Simulation summary

Crystal & Space group & Case & Theory & Remark & Result \\
\hline
Ga-Zn-O in the amorphous phase (Ga:Zn at. ratio 1:2) & - & Zn atom (with a share of the trapped electrons; neighbours O at 1.98, 2.04 and 2.14 Å; nearest metal Ga at 2.43 Å; 1.54 Å from the defect) at an O vacancy holding one H (charge -1; as H on metal; the missing O was bonded to 1 Ga and 2 Zn; nearest metals Zn at 1.5 Å, Ga at 1.6 Å, Zn at 1.9 Å, Ga at 3.2 Å and Zn at 3.2 Å) & r²SCAN & not checked against measurements; a learned potential made the glass; metals trap two of the electrons, and in HSE06 such forms are almost never as stable as charge +1; without the cell's charged background, about 0.2 eV higher per unit of positive charge; with the core hole its sign may differ & initial-state Zn 1s core-level shift (CLS) from the mean Zn binding energy in the defect-free film 0.13 eV; Zn 1s binding energy shift in the initial-state approximation, relative to the same atom without the defect 0.46 eV \\
substitutional Si at the Ni site 1.4 Å below the Al-terminated NiAl(100) surface & - & - & r2SCAN+rVV10 on rescaled rev-vdW-DF2 geometries & the same calculation in rev-vdW-DF2 missed its lab check on pure metals; metastable, as the impurity lies over 1 eV lower away from the site & seg. energy (ref. like site at depth 4.3 Å, negative favors this site) -0.25 eV \\
bixbyite Sc2O3 & - & interstitial In atom, ground-state configuration along the migration path & r²SCAN & a rival form or path lies close; not checked against measurements & defect relaxation volume in charge state +3 at EF = E_VBM 15.1 Å3; relaxation volume at charge +3, Fermi level at the bottom of the conduction band 19.1 Å3 \\
α-quartz GeO2 & P3121 & vacancy of Ge next to interstitial H, charge 0, C1 symmetry, local vibrational mode: the 2nd highest of 4, mostly of atoms other than the defect's H and O, in a phonon gap & HSE06 at r2SCAN's lattice & its lab check passed, but had no case like this & harmonic frequency ω 777 cm-1 \\
interstitial oxygen near the interface between amorphous Al2O3 and bixbyite In2O3(001) & - & 2.7 Å into amorphous Al2O3 from interface 2, bonded to 1 Al + 1 In + 1 O at charge +2 and to 2 Al + 2 In at charge -2 & HSE & one site in one model; includes a wider rearrangement of the stack; the defect moves or rebonds away from this site; not converged with the cell's size; its depth differs with its charge; this method missed its lab check & defect effective U parameter centered on charge state -1 -0.10 eV \\
Al2SiO5 in the amorphous state & - & reaction Al-O + H2 → Al-H + H-O of one molecule with one Al-O bond, attack on the Al of an AlO5 unit at one 1.92 Å bond chosen for a low saddle point, leaving O shared by 3 Al at 124° and 127° to that bond & transition-state theory on r2SCAN+rVV10 & not checked against measurements; a learned potential made the glass; no tunnelling or back reaction & log₁₀ A (pre-exponential factor A in s⁻¹, with zero-point correction, 25 °C) 11.6; log₁₀ A (pre-exponential factor A in s⁻¹, with zero-point correction, 400 °C) 11.5; log₁₀ A (pre-exponential factor A in s⁻¹, with zero-point correction, 900 °C) 11.4 \\
In-Ga-O in the amorphous phase (In:Ga at. ratio 2:1) & - & O atom (bonded to 3 In and 1 Ga; 3.27 Å from the defect) at an O vacancy (charge 0; the missing O was bonded to 4 In; nearest metals In at 1.6 Å, In at 2.2 Å, In at 2.2 Å, In at 2.6 Å and In at 3.6 Å) & LAK on r2SCAN geometries & such values missed their lab check; a learned potential made the glass; the sign means little, as η is near 1 & ¹⁷O QCC (C_Q) 0.86 MHz \\
the reaction AlH3(N(CH3)3)* → AlH2(N(CH3)3)* + H* on Al/Rh-terminated RhAl(110) precovered with 15.8 Al per nm² & - & 1.01 nm² cell & optB88-vdW//rev-vdW-DF2 & the same calculation in rev-vdW-DF2 missed its lab check on clean surfaces' barriers; the barrier may be too high, as the path starts above the reactants' lowest state; the surface itself rearranges & apparent activation energy relative to the gas-phase reactant -0.80 eV; difference in gas-referenced transition-state energy between the covered and clean surfaces (covered − clean) 2.15 eV \\
C_Si + H near the SiO2/4H-SiC interface on the (11-20) face & - & 0.9 Å into the 4H-SiC from interface 1 & HSE & one site in one model; shallow levels aren't counted & q(EF = E_VBM), 4H-SiC 1 e; q(EF = EC), 4H-SiC -1 e \\
the reaction Ir(C2H4)2(Cp)* + O* → Ir(cyclo[CCHCHCHCH])(C2H4)2* + OH* on Ir(211) precovered with 7.7 O per nm² & - & 1.82 nm² cell & RPBE//rev-vdW-DF2 & the barrier may be too high, as the path starts above the reactants' lowest state & Ea relative to separately adsorbed reactants 1.37 eV \\
W_Zn-H complex near the a-Al2O3/a-InGaZn4O7 interface & - & at a depth of 6.9 Å in amorphous InGaZn4O7 from interface 1 & HSE & one site in one model; shallow levels aren't counted & stable charge state at the VBM of amorphous InGaZn4O7 5 e; defect charge state with the Fermi level at the conduction band edge of amorphous InGaZn4O7 4 e \\
LaAlO3 in the amorphous state & - & one N2 molecule, at one cell's bottleneck, in a ring of 5 Al and 5 O atoms, centred 1.68 Å from the nearest atom of the undisturbed glass, closest contact N to O 2.39 Å & rev-vdW-DF2 on r2SCAN+rVV10 geometries & not checked against measurements; a learned potential made the glass; bonds of the glass change & activation energy of permeability (peak of the lowest-barrier path across the glass, gas-phase reference) 2.55 eV; ETS − E_min for diffusion (TS: highest point of the easiest path through the glass, min: lowest-energy site) 1.93 eV \\